First-principles data

formula  space group  case  method  remark  result
TaHfB4  P6/mmm, hexagonal  neutral antisite tantalum on the hafnium sublattice, 54-atom cell, from the pure elements  r2SCAN  -  formation energy E_f 1.3 eV
(111) Pd3Eu surface  Pm-3m, cubic  4.7 Å film  r2SCAN  -  density of states N(E) averaged over approximately EF ± 0.2 eV 1.874 states/eV per atom; degree of spin polarisation around EF 72.17 %; maximum atom-resolved spin moment 6.386 μ_B
SnPd2Ca  -  (100)-cut slab, about 8 Å thick (on the ordered crystal's own axes)  PBEsol  -  computed E_gap 0.0 eV
(110) Mo3TaTi2 surface  P4mm, tetragonal  6.7 Å film  r2SCAN+SOC  doubtful: it includes the strain energy of another functional's geometry  surface energy 2.5 J/m2
InScS3  Cc, monoclinic  substitutional antimony impurity at the sulfur site (next to 2 In and 1 Sc), 1 in 18  rVV10  -  net magnetic moment of the simulation cell (spin only) 1 μ_B; maximum atom-resolved spin moment 0.307 μ_B
Mo3Pt2Cu3  P-4m2  Ir substituting for Pt (next to 8 Cu and 4 Mo), 1 in 8  PBEsol  -  density of states N(E) averaged over approximately EF ± 0.4 eV 0.677 states/eV per atom
Ir2PdGa3  P4/mmm  (101) surface, 14.0 Å film  r2SCAN+SOC  -  work function 4.4 eV
Cr4WTa  F-43m, cubic  neutral tantalum-site vacancy, 24-atom cell  r2SCAN  -  density of states N(E) averaged over approximately EF ± 0.4 eV 0.852 states/eV per atom
(110) PtRhScMg surface  F-43m, cubic  6.7 Å film  r2SCAN+SOC  -  density of states N(E) averaged over approximately EF ± 0.2 eV 0.445 states/eV per atom
CaPtCuGa2  I-4m2  -  PET-OMAD-S (machine-learned potential)  -  bulk modulus K 82 GPa
Ga2Y5Ge2  Cm, monoclinic  -  optB88-vdW  doubtful: it includes the strain energy of another functional's geometry  E_mix (ref. Y5Ga4 and Y5Ge4, both C2/m) -18.58 meV/atom
Sn4AuNi2  R-3m, rhombohedral  substitutional molybdenum impurity at the gold site, 1 in 4  r2SCAN  -  lattice parameter a 4.235 Å; unit-cell edge length c 26.60 Å; mean dopant–neighbour distance over the 8 closest atoms 2.748 Å; lattice volume change on a per-atom basis -0.124 %